Calculated properties

With PET-OMat-S (machine-learned potential), we obtain for SnGe in P3m1, trigonal a formation energy of 0.08 eV per atom.

With DFT (PBEsol), we obtain for Cd$_{2}$OS in P3m1, trigonal a volume of 20.0 Å³ per atom.

With DFT (PBEsol), we obtain for LiGaSiO4 in C2/m (at 8 GPa) a hole mass (harmonic mean over directions) of 1.550 m_e.

With MACE-MPA-0+D3(BJ) (machine-learned potential), we obtain for Al$_{2}$YLaO$_{6}$ in R32, rhombohedral a volume of 10.6 Å³ per atom.

Calculations on Pb3Zr2Te7 in I4/mmm with DFT-LDA yield a density of states within about 0.4 eV of the Fermi level of 0.411 states/eV per atom.

Calculations on Ga$_{4}$PAs$_{2}$Sb in R3m, rhombohedral with PET-MAD-S 1.6 (machine-learned potential) yield a bulk modulus of 62 GPa.

Calculations on Sn$_{8}$AuCo in C222, orthorhombic with SevenNet-l3i5 (machine-learned potential) yield a formation energy of -0.09 eV per atom.

With DFT (PBEsol), we obtain for Mg₄SSeTe₂ in P4̄2m a lattice constant a of 6.130 Å, a lattice constant c of 6.071 Å, a density of 3.374 g/cm³, a mean distance to the nearest neighbour of 2.573 Å, a shortest distance from Mg to its first shell of neighbours of 2.496 Å and a longest distance from Mg to its first shell of neighbours of 2.752 Å.

With r²SCAN+D3(BJ), we obtain for Rb4GaVF12 in P-3m1 (-1.5% uniaxial strain along [0001]) (remark: doubtful) a hole mass (harmonic mean over directions) of 6.522 m_e.

Calculations on V$_{2}$Te$_{3}$ in R$\bar{3}$, rhombohedral (biaxially strained by -1% in the (0001) plane) with optB86b-vdW yield a density of states within about 0.2 eV of the Fermi level of 1.065 states/eV per atom, a spin polarisation near the Fermi level of 81.38 % and a largest spin moment on one atom of 2.003 μB.

With DFT (PBEsol), we obtain for BAlAsSb in R3m an electron effective mass of 0.32 electron masses.

Calculations on ZnSn$_{5}$O$_{6}$ in Pmm2, orthorhombic (uniaxial ε_[010] = +2%, ε$_{⊥}$ = 0) with HSE06@PBE yield a calculated band gap of 0.80 eV.

Calculations on monoclinic Sc₄In₂GaAlN₈ in Cm, #8 (+3% uniaxial deformation along [010]) with DFT (PBEsol) yield a calculated smallest direct gap of 1.058 eV.

Calculations on SnSi$_{5}$Ge$_{6}$ in Pm, monoclinic with PET-OMat-S (machine-learned potential) yield a volume of 23.1 Å³ per atom.

With PBE+D3(BJ), we obtain for ReNb$_{3}$S$_{8}$ in R3m, rhombohedral (remark: doubtful: the gap is so narrow that the bands may be crossed or inverted) a calculated smallest direct gap of 0.139 eV.

Calculations on SnHfS$_{4}$ in P$\bar{3}$m1, trigonal (uniaxial strain ∥ [11$\bar{2}$0]: -1%) with HSE06@PBE yield a calculated smallest direct gap of 2.474 eV.